{"formula": "ruthenium", "sg": "P6₃/mmc", "case": "jump of one solute Hf atom into a neighboring Ru vacancy, jump distance 2.64 Å, fractional displacement (0.33, 0.67, 0.5)", "xc": "LAK + a wind-force scattering model", "remark": "the same calculation in r2SCAN missed its lab check; its sign is often wrong in transition metals", "electron-wind parameter K = ρZ_wind for I ∥ jump vector, counted negative when the wind drives the atom along the electron flow [uOhm cm]": 92}
{"formula": "tantalum", "sg": "Im3̄m", "case": "jump of one host Ta atom into a neighboring Ta vacancy, jump distance 2.86 Å, fractional displacement (0.5, 0.5, 0.5)", "xc": "RPBE + a wind-force scattering model", "remark": "the same calculation in r2SCAN missed its lab check; its sign is often wrong in transition metals", "electron-wind parameter K = ρZ_wind for I ∥ jump vector, counted negative when the wind drives the atom along the electron flow [uOhm cm]": 100}